Computed values

Q: What does PBEsol give for BaCa2Br6 (P-31m) (remark: doubtful)?
A: The hole effective mass m_h* harmonically averaged over directions is 1.588 m_0.

Q: What does r²SCAN give for Fr5CuO2Se (P4/mmm) (remark: doubtful)?
A: The hole effective mass m_h* harmonically averaged over directions is 2.254 m_0.

Task: estimate the GLLB-SC result for BaTiN2 (I-42d).
Answer: hole effective mass m_h* harmonically averaged over directions 0.747 m_0

Q: What does BLYP give for Li2TaBiO6 (R3)?
A: The hole effective mass m_h* harmonically averaged over directions is 2.175 m_0.

Task: estimate the HSE06 result for CdMn2SnO6 (R3).
Answer: hole effective mass m_h* harmonically averaged over directions 1.139 m_0 and highest spin moment of any atom 4.337 Bohr magnetons

Q: What does HLE17 give for ordered Sc0.5In0.5N (Pmmn) (remark: doubtful)?
A: The hole effective mass m_h* harmonically averaged over directions is 0.697 m_0.

Q: What does vdW-DF-C09 give for NaLaSn2O6 (R3)?
A: The hole effective mass m_h* harmonically averaged over directions is 1.775 m_0.

Task: estimate the LDA result for CaHfIrAl (F-43m).
Answer: hole effective mass m_h* harmonically averaged over directions 0.588 m_0 and 50th-percentile optical transition energy 2.398 eV

Task: estimate the PBEsol result for NaAgGa2Te4 (I-4).
Answer: hole effective mass m_h* harmonically averaged over directions 0.220 m_0, Voigt–Reuss–Hill shear modulus 8.09 GPa, Young's modulus (Voigt–Reuss–Hill average) 22.60 GPa, maximum zone-centre vibrational frequency of the computational cell 204.4 1/cm, Poisson's ratio from the Hill-averaged bulk and shear moduli 0.397 and longitudinal wave velocity of the polycrystalline aggregate 3.039 km s⁻¹

Task: estimate the r²SCAN result for Li2ThGeSeS3 (Pm).
Answer: hole effective mass m_h* harmonically averaged over directions 0.450 m_0 and maximum zone-centre vibrational frequency of the computational cell 317.2 1/cm

Task: estimate the r²SCAN result for BaCuAs (P-6m2) (remark: doubtful: the gap is so narrow that the bands may be inverted).
Answer: hole effective mass m_h* harmonically averaged over directions 0.210 m_0

Task: estimate the LAK result for Li2SnSe3 (Imm2).
Answer: hole effective mass m_h* harmonically averaged over directions 1.225 m_0